Ge [Fd-3m], interstitial Ag at the extrinsic stacking fault on (111), charge +1 by HSE06 on r2SCAN geometries (VASP) (remark: not checked against measurements) → segregation energy E$_{seg}$ for the most favourable site at or adjacent to the fault (negative for binding) -0.230 eV
cubic metallic silver [Fm-3m], substitutional Rh on the Ag site at the maximum of the generalized stacking fault energy (GSFE) curve for 1/6[11-2] slip on the (111) plane by PBEsol on r2SCAN geometries (remark: not checked against measurements) → E$_{seg}$ at the site nearest the fault plane, negative for binding 0.076 eV, E$_{seg}$ at the most stable site near the fault, negative for binding 0.002 eV
cubic copper [Fm-3m], Pb solute atom at an Cu lattice site, coherent TB on (111), by RPBE on r2SCAN geometries (remark: not checked against measurements) → E$_{seg}$ at the site nearest the fault plane, negative for binding -0.047 eV
cubic scandium trialuminide [Pm-3m], Fe solute atom at an Al lattice site, coherent TB on (111), by PBEsol on r2SCAN geometries (remark: not checked against measurements) → E$_{seg}$ at the site nearest the fault plane, negative for binding -0.131 eV
hexagonal zinc monoxide [P6$_3$mc], vacancy on the O site at the (0001) I$_1$ SF, in the q = 0 charge state by r²SCAN (remark: not checked against measurements) → E$_{seg}$ at the site nearest the fault plane, negative for binding -0.014 eV
cubic indium monoarsenide [F-43m], Zn solute atom at an In lattice site, coherent TB on (111),, rotational twin, charge state -1 by r²SCAN (remark: not checked against measurements) → dopant segregation energy at the site closest to the fault plane, taken from the side of the polar fault with the lower dopant energy, negative values meaning segregation is favored 0.021 eV, dopant segregation energy at the most favorable site near the fault, taken from the side of the polar fault with the lower dopant energy, negative values meaning segregation is favored 0.000 eV
GaP [F-43m], Mn on Ga's site at the coherent twin boundary on (111), a rotation twin, charge -1 by HSE06 on r2SCAN geometries (remark: not checked against measurements) → dopant segregation energy at the site closest to the fault plane, taken from the side of the polar fault with the lower dopant energy, negative values meaning segregation is favored -0.020 eV
cubic iridium [Fm-3m], substitutional Ta on the Ir site at the maximum of the generalized stacking fault energy (GSFE) curve for 1/6[11-2] slip on the (111) plane by r²SCAN (remark: not checked against measurements) → E$_{seg}$ at the site nearest the fault plane, negative for binding -0.052 eV, E$_{seg}$ at the most stable site near the fault, negative for binding -0.196 eV, change in fault energy per 1% of sites, estimated for a dilute random solid solution -10.1 mJ/m²
IrAl [Pm-3m], Mg on Al's site at the antiphase boundary on (110), with a shift of 1/2[1-11], after sliding sideways from the ideal structure by RPBE on r2SCAN geometries (remark: not checked against measurements; the reference site may not be converged) → E$_{seg}$ at the site nearest the fault plane, negative for binding 0.596 eV, E$_{seg}$ at the most stable site near the fault, negative for binding 0.247 eV
hexagonal gallium mononitride [P6$_3$mc], Si substituting for Ga at the I1 intrinsic stacking fault on (0001), in the q = +1 charge state by PBEsol on r2SCAN geometries (remark: not checked against measurements) → dopant segregation energy at the site closest to the fault plane, taken from the side of the polar fault with the lower dopant energy, negative values meaning segregation is favored 0.001 eV, dopant segregation energy at the most favorable site near the fault, taken from the side of the polar fault with the lower dopant energy, negative values meaning segregation is favored 0.002 eV
hexagonal elemental ruthenium [P6$_3$/mmc], In solute atom at an Ru lattice site, coherent TB on (10-11), by RPBE on r2SCAN geometries (remark: not checked against measurements) → E$_{seg}$ at the tighter in-plane site of the fault, negative for binding -0.061 eV, E$_{seg}$ at the most stable site near the fault, negative for binding -0.245 eV
germanium incorporated at one lattice site of the aluminum plane that terminates the (001) surface of theta-phase CuAl$_2$ by rev-vdW-DF2 (remark: this method missed its lab check on pure metals; reference state: not fully relaxed; reference state: run without spin, though it may be magnetic) → energy of the impurity at this site relative to the same kind of site 4.7 Å deep (negative means more stable here) -0.40 eV
cubic boron nitride [F-43m], Ge solute atom at an N lattice site, coherent TB on (111),, rotational twin, charge state -1 by PBEsol on r2SCAN geometries (remark: not checked against measurements) → dopant segregation energy at the site closest to the fault plane, taken from the side of the polar fault with the lower dopant energy, negative values meaning segregation is favored -0.164 eV
As in place of one Si atom 2.7 Å below the Si-terminated IrSi(011) surface, axes b < a < c by r2SCAN+rVV10 on rescaled rev-vdW-DF2 geometries (remark: the same calculation in rev-vdW-DF2 missed its lab check on pure metals; reference state: a whole plane shifted sideways, so it may depend on the slab's size) → energy of the impurity at this site relative to the same kind of site 4.5 Å deep (negative means more stable here) 0.26 eV
cubic molybdenum [Im-3m], substitutional Zr on the Mo site at the maximum of the generalized stacking fault energy (GSFE) curve for 1/2[11-1] slip on the (112) plane by PBEsol on r2SCAN geometries (remark: not checked against measurements) → E$_{seg}$ at the site nearest the fault plane, negative for binding -0.264 eV
InN [P63mc], Al on In's site at the I1 stacking fault on (0001), charge 0 by HSE06 on r2SCAN geometries (remark: not checked against measurements) → E$_{seg}$ at the site nearest the fault plane, negative for binding 0.023 eV, E$_{seg}$ at the most stable site near the fault, negative for binding 0.001 eV